{"formula": "PtB", "sg": "No. 139", "xc": "r2SCAN meta-GGA", "average DOS within approximately ±0.2 eV of the Fermi level [states/eV per atom]": 0.091}